Calculated properties

| Crystal | Space group | Functional | Shear modulus [GPa] | Young's modulus [GPa] |
|---|---|---|---|---|
| LuFe2Al10 | Cmcm | r2SCAN | 77 | 191 |
| NaBa6 | P-1 | r2SCAN | 4 | 11 |
| Ca3Al2Ge2 | Immm | r2SCAN | 38 | 91 |
| Zr3SiO | Cmcm | r2SCAN | 93 | 233 |
| Sr2TbRuO6 | P21/c | r2SCAN | 71 | 185 |
| MoRu3 | P63/mmc | r2SCAN | 172 | 439 |
| Pb3(BO3)2 | P-1 | r2SCAN | 12 | 32 |
| NaCu2O2 | Pnma | r2SCAN | 36 | 93 |
| Ba3La4O9 | R3 | r2SCAN | 31 | 84 |
| Li2Cu7Zn3 | Fmmm | r2SCAN | 44 | 117 |
| BaSrNiWO6 | F-43m | r2SCAN+U | 81 | 205 |
| Ga5As3Se3 | Cm | r2SCAN+rVV10 | 35 | 86 |
| Mn13Fe3 | Amm2 | r2SCAN | 55 | 137 |
| CaRh6Sn4 | P-6m2 | r2SCAN+rVV10 | 50 | 135 |
| ZrMoN | P4/nmm | PBEsol | 145 | 368 |
| Fe3Se4S2 | Pm | r2SCAN | 108 | 255 |
| orthorhombic FeB4 | - | r2SCAN | 206 | 498 |
| rock-salt BaPo | - | r2SCAN+rVV10 | 17 | 43 |
| Na2HgSnSe4 | I-4 | r2SCAN+rVV10 | 5 | 14 |
| antiperovskite Y3InC | - | r2SCAN | 70 | 164 |
| spinel Hf3N4 | - | r2SCAN | 103 | 269 |
| SnV4O12 | P-1 | r2SCAN | 31 | 76 |
| W3Mn2 | P4/mmm | r2SCAN | 73 | 197 |
| CaPtSn | Pnma | r2SCAN | 32 | 85 |